DFT results

compound	space group	case	method	remark	E_form [eV per atom]
SrO4	P2/m	-	BEEF-vdW	doubtful: a missing or small moment may come from starting with too little spin, or none	-1.06
Fe2LaO	Imma, no. 74	-	DFT (PBEsol)	-	-0.62
Mn3Co13	Cmm2, no. 35	-	DFT (PBEsol)	doubtful	0.01
ordered Mg1.5Zn0.5Au	Cmmm, no. 65	-	TPSS	doubtful: it includes the strain energy of another functional's geometry	-0.42
Zr2Pt3S3Se7	P3m1, no. 156	-	r2SCAN+D3(BJ)	-	-0.93
ordered Mg0.8Zn0.2Te	R-3m, no. 166	-	N12	-	-0.51
FeMn2TiO6	R3, no. 146	-	OFR2	doubtful: it includes the strain energy of another functional's geometry	-2.09
Rh5Co	P-3m1, no. 164	-	SevenNet-l3i5 (machine-learned potential)	-	0.03
ordered PtS0.2Se1.6Te0.2	P3m1, no. 156	-	r2SCAN+D3(BJ)	-	-0.43
Ba2TiMoO6	Fm-3m, no. 225	-	DFT (r2SCAN)	-	-3.05
Ba2ScAl3O8	P3, no. 143	-	DFT (r2SCAN)	-	-3.33
RuAl2	Pnma, no. 62	-	optB88-vdW	-	-0.59
FeCo3Pt	P2_1/m, no. 11	-	DFT (r2SCAN)	-	-0.09
tungsten sulfoselenide (WSeS)	C2/m, no. 12	C2/m site ordering, fraction of unlike pairs = 65%	BEEF-vdW	doubtful: it includes the strain energy of another functional's geometry	-0.64
Ga5N2P2As	C2, no. 5	C2 ordering	DFT (r2SCAN)	-	-0.36
VMoWReSe8	Pmm2	-	rVV10	-	-0.43
PbHgS2	I-42d, no. 122	-	DFT (r2SCAN)	-	-0.29
ordered Ba0.5Ca0.5HgAs	P-3m1, no. 164	-	DFT (PBEsol)	-	-0.65
HgIn4As4S	R3m, no. 160	-	DFT (r2SCAN)	-	-0.37
La2PbZrO6	R3	-	vdW-DF-C09	doubtful: it includes the strain energy of another functional's geometry	-3.25
ordered CdSnSe1.75Te0.25	Pmm2, no. 25	-	SOGGA	doubtful: it includes the strain energy of another functional's geometry	-0.29
Ir4AgCu	Amm2, no. 38	-	PET-OMat-S (machine-learned potential)	-	0.32
MoIrSi	P-62m, no. 189	-	MS2	doubtful: it includes the strain energy of another functional's geometry	-0.39
Ba3Ag2P4	C2/m, no. 12	-	DFT (PBEsol)	-	-0.77
NbW5Mo2	P4_2/mmc, no. 131	-	optB88-vdW	doubtful: it includes the strain energy of another functional's geometry	-0.03
AuSi	P6_3/mmc, no. 194	-	DFT (r2SCAN)	-	0.21
Zr2TeSe	P-1	-	N12	doubtful: it includes the strain energy of another functional's geometry	-1.06
MgAt2	I-42d, no. 122	-	PET-MAD-S 1.6 (machine-learned potential)	doubtful: it relaxed to a cell whose proportions differ from the given one's by over 8%	-1.06
RuCoSi4	R-3m, no. 166	-	AM05	doubtful: it includes the strain energy of another functional's geometry	-0.43
Sn6S5	C2/m, no. 12	-	DFT (PBEsol)	-	-0.36
KNaSrCaBr6	R3	-	rMS-RPBEl	doubtful: it includes the strain energy of another functional's geometry	-1.94
CaFeOS	Cmc21	-	DFT (r2SCAN)	-	-1.92